Computed values

Rb₂MnSn₃O₈ (space group No. 160) by HSE06 -> net moment 0.00 μB per atom
YNi2Ga (space group P63/mmc) by r2SCAN -> shear modulus 46 GPa, Young's modulus 120 GPa
Li2Ta4O11 (space group R-3c) by an optimally tuned hybrid (PBE-based, with a spin-orbit correction) -> calculated excess of the least direct gap over the band gap, by the optimally tuned hybrid 0.24 eV
KSc₂F₇ (space group No. 65) by r2SCAN+rVV10, harmonic -> lowest optical phonon at Γ (negative if imaginary) by r2SCAN 86 cm⁻¹, highest phonon at Γ without the LO shift by r2SCAN 555 cm⁻¹, lowest phonon among the waves that double the cell (negative if imaginary) by r2SCAN -54 cm⁻¹, most imaginary phonon (negative, or 0 if there is none) by r2SCAN -54 cm⁻¹, top of the phonon spectrum by r2SCAN 663 cm⁻¹
Ag₃AsSe₃ (space group No. 161) by DD-r2SCANH with spin-orbit coupling -> calculated band gap 1.55 eV
CaHoV₂O₆(011) surface (space group No. 7) by r2SCAN -> surface energy 1.42 J/m²
Y10NiAl3 (space group P63/mmc), (0001) surface by r2SCAN -> surface energy 1.18 J/m²
CuGa₂AsS₂ (space group No. 119) by a learned potential, Reuss's bound at 300 K, on a structure that the potential relaxed and DFT didn't -> Reuss bulk modulus at 300 K by a learned potential 78.8 GPa
CuBeGaSe₃ (space group No. 8) by AFQMC on cohesion (with the RPA's size correction) -> cohesive energy by AFQMC 3.724 eV per atom, share of the cohesive energy that comes from correlation 40 %
Na₄CuO₃ (space group No. 9) by r2SCAN+U (remark: the magnetic order is undecided) -> net moment 0.12 μB per atom
SrGa₄ (space group No. 139) by r2SCAN -> net moment 0.00 μB per atom
CaIn₂Cl₄ (space group No. 55) by derived from DFT (r2SCAN) -> band gap of the r2SCAN run from which G0W0 starts 2.58 eV